DFT results

| Formula | Space group | Method | Longitudinal sound velocity v_l (polycrystalline) [km s⁻¹] | Polycrystalline transverse sound velocity [km s⁻¹] | Debye temperature from elastic constants [K] |
|---|---|---|---|---|---|
| Ga3AlNP3 | Pmm2 | hybrid DFT (HSE06) | 6.812 | 3.906 | 494.4 |